(001)-oriented F3 H3 Hg2 O2 surface [P21, #4] / HSE06, as a correction to r2SCAN+rVV10 / HSE06 ionization potential 9.05 eV / EA (HSE06, most stable surface) 6.03 eV
nickel zinc aluminum germanide Ni4Zn2AlGe [I4/mmm, #139], (101) face, no spin / r²SCAN / γ_surf 1.44 J/m^2
neodymium cobalt silicide NdCoSi [P4/nmm, #129] / PBEsol / compression modulus 74 GPa
Hf3Zr3O10Se2 [Pc] / r²SCAN / compression modulus 175 GPa
thallium indium rhenium oxide Tl2In3Re5O20 [C2/c, #15] / r²SCAN / ΔHf -1.61 eV/atom
cobalt silicide Co3Si7 [Im-3m, #229] / r²SCAN / shear modulus of elasticity 121 GPa / Young's modulus of elasticity 299 GPa
thorium copper antimonide Th3Cu3Sb4 [I-43d, #220] / r²SCAN / ΔHf -0.66 eV/atom
lutetium scandium germanide LuSc2Ge3 [Cmcm, #63], (001) face / r²SCAN / γ_surf 1.24 J/m^2
Ru3Ir2ZnSi4 [R-3m] / r²SCAN / atomic volume 12.7 Å³ per atom
Al2 B2 Si1 [P63cm, #185] / r²SCAN / ΔHf -0.03 eV/atom
RbCuSe [Pnma] / r2SCAN+rVV10 / shear modulus of elasticity 12 GPa / Young's modulus of elasticity 32 GPa
Ba-Fe-Al compound BaFe2Al9 [P6/mmm, #191] / r²SCAN / atomic volume 18.1 Å³ per atom
potassium iodide KI3 [Cmcm, #63] / r2SCAN+rVV10 / mass per unit volume 4.01 g cm⁻³ / cohesion energy 2.13 eV/atom
hafnium aluminum nitride Hf4AlN2 [Cmcm, #63] / r2SCAN+rVV10 / atomic volume 15.0 Å³ per atom
BaLaMgNbO6 [R3] / r²SCAN / mass per unit volume 6.17 g cm⁻³ / ΔE vs. competing phases 25 meV atom⁻¹ / cohesion energy 6.41 eV/atom
Yb4Al2Sb2Se3 [R-3m] / r²SCAN / atomic volume 26.2 Å³ per atom
Tm3YS6 [R3] / r²SCAN / ΔHf -2.39 eV/atom
cesium scandium oxide CsSc3O5 [Cmcm, #63] / r²SCAN / compression modulus 85 GPa
ruthenium aluminum silicide Ru2Al2Si [I4mm, #107] / r²SCAN / compression modulus 213 GPa
Ca-Cu-In compound CaCu9In2 [P4/mbm, #127], (101) face / r²SCAN / γ_surf 1.28 J/m^2
zirconium molybdenum carbide Zr2MoC3 [C2/m, #12] / r²SCAN / magnetic moment 0.00 μ_B/atom
As3 Bi1 Ga6 Ge2 [Cm, #8] / r²SCAN / ΔHf -0.14 eV/atom
K2 Mg6 Na1 O12 Rb1 Sn2 [Cmcm, #63] / r2SCAN+rVV10 / magnetic moment 0.00 μ_B/atom
magnesium hafnium oxide MgHfO3 [R3c, #161], Cl_{i} center / r2SCAN, against HSE06's band edges / donor ionization energy ΔED from the conduction band edge 4.80 eV